| crystal | case | theory | remark | net Rh growth per cycle (100 °C) [atoms/nm²] |
|---|---|---|---|---|
| thermal ALD of Rh on Rh(111) from RhCp(CO)2, then N2H4 | doses: 10 Pa for 2 s then 100 Pa for 10 s, with 5 s purges | a mean-field microkinetic model on rev-vdW-DF2 (worse than guessing on published processes) | this model missed its lab check; the model has no sink for the precursor's carbon, so any that stays limits growth; no growth of Rh, with solid C favoured; that may be false, as this functional puts deposition too far uphill; not yet steady | 0.069 |